First-principles data

At the r2SCAN meta-GGA level, monoclinic Nb1 Pd8 Ta2 in C2/m, monoclinic shows an E_form of -0.40 eV/atom.

At the r2SCAN meta-GGA level, orthorhombic Y3Ge5 shows an Y 4d PDOS at E_F (states/eV/Y atom) of 0.50, a Ge 4s PDOS at E_F (states/eV/Ge atom) of 0.042 and a Ge 4p PDOS at E_F (states/eV/Ge atom) of 0.20.

At the r2SCAN meta-GGA level, La3TaO7 in Cmmm shows an O 2p PDOS per atom integrated over occupied states of 4.8 and an occupied O 2p band centre relative to the VBM of -1.63 eV.

According to r2SCAN meta-GGA, monoclinic Ga3 La1 Zn9 in C2/m, monoclinic has an ε_2 at 0.5 eV excluding the intraband (Drude) term of 111, an ε_2 at 0.75 eV excluding the intraband (Drude) term of 68, an ε_2 at 1 eV excluding the intraband (Drude) term of 65, an ε_2 at 1.25 eV excluding the intraband (Drude) term of 57, an ε_2 at 1.5 eV excluding the intraband (Drude) term of 53 and an ε_2 at 2 eV excluding the intraband (Drude) term of 36.

At the r2SCAN meta-GGA level, Hf3Zr4TaN8 in R-3m shows a C_abs/V of a small sphere in water (400–700 nm) of 58 μm²/μm³ and a C_abs/V of a small sphere in water (700–1350 nm) of 0.68 μm²/μm³.

At the r2SCAN+rVV10 level, monoclinic Hf1 Sc2 Te6 Tl2 in C2/m, monoclinic shows an E_form of -1.04 eV/atom.

At the r2SCAN meta-GGA level, Ca2ZnHfS5 in Cmc21 shows an elastic tensor component C44 of 23.9 GPa, an elastic tensor component C55 of 32.5 GPa and an elastic tensor component C66 of 32.4 GPa.

According to r2SCAN meta-GGA, A15 Zr3Au in Pm-3n has a shortest Zr–Zr distance of 2.75 Å and a nearest-neighbour bond length d(Zr–Au) of 3.08 Å.